{"formula": "KNaO", "sg": "P-43m", "xc": "DFT-r2SCAN", "formation energy from the elements [eV atom⁻¹]": -1.2}
{"formula": "tetragonal KRbS", "sg": "P4/nmm", "xc": "DFT-r2SCAN", "magnetic moment per atom [Bohr magnetons per atom]": 0.0}
{"formula": "tetragonal Mg4Mn5O24V6", "sg": "I-4", "xc": "r2SCAN+U", "cell volume per atom [Å³ per atom]": 12}
{"formula": "clinocervantite (O2Sb)", "xc": "AFQMC on cohesion (against r2SCAN)", "auxiliary-field quantum Monte Carlo correction to the cohesive energy [eV atom⁻¹]": 0.01}
{"formula": "orthorhombic CdNa2S2", "sg": "Pbcn", "xc": "r2SCAN+rVV10", "formation energy from the elements [eV atom⁻¹]": -1.1}
{"formula": "CaMnO3", "sg": "Imma", "xc": "r2SCAN+U", "cell volume per atom [Å³ per atom]": 10}
{"formula": "orthorhombic BN", "sg": "Imm2", "xc": "DD-RSH-CAM", "theoretical E_g [eV]": 5.5, "lab value": "BN (hexagonal, P63/mmc): band gap = 5.9 eV"}
{"formula": "LaAg3F12", "sg": "R-3", "xc": "DFT-r2SCAN", "ΔE for F2 release [eV per molecule]": 1.06, "mass loss as F2 in the first decomposition step [%]": 2.8}